{"compound": "Fr2Cu3CoF12", "space_group": "C2/m, #12", "method": "r2SCAN+U", "average net Bader charge per Fr atom [e]": 0.96, "average net Bader charge per Cu atom [e]": 1.58, "average net Bader charge per Co atom [e]": 1.95, "average net Bader charge per F atom [e]": -0.72}
{"compound": "Ni14PtZn", "space_group": "Amm2, #38", "method": "DFT (r2SCAN)", "average net Bader charge per Ni atom [e]": 0.02, "average net Bader charge per Pt atom [e]": -0.76, "average net Bader charge per Zn atom [e]": 0.43}